Computed values

Task: estimate the TM result for Ba2SO (C2/m) (P2/m ordered phase, 25% dissimilar pairs) (remark: doubtful: it includes the strain energy of another functional's geometry).
Answer: energy relative to the Pnnm ordering -33.69 meV atom⁻¹